First-principles data

Compound; Space group; Case; Method; Principal ¹⁴N hyperfine value (smallest in size) [MHz]; Principal ¹⁴N hyperfine value (middle in size) [MHz]; Principal ¹⁴N hyperfine value (largest in size) [MHz]; Core-polarization part of the isotropic ¹⁴N hyperfine coupling [MHz]
GaN (gallium nitride); -; potassium atom occupying a gallium lattice site, charge -1, spin 1/2, about Cs symmetry, nucleus: N with 3 Ga at 1.94 to 1.96 Å and 1 K at 2.33 Å, with the most spin; hybrid DFT (HSE06); -7.55; -7.60; 111; -40.2
wurtzite AlN; P63mc; Hf on Al's site next to Zr on Al's site, charge +1, spin 1/2, about C1 symmetry, nucleus: N with 3 Al at 1.87 to 1.89 Å and 1 Zr at 2.10 Å, 2.1 Å from the atom with the most spin; hybrid DFT (HSE06); 6.63; 6.76; 12.3; -1.46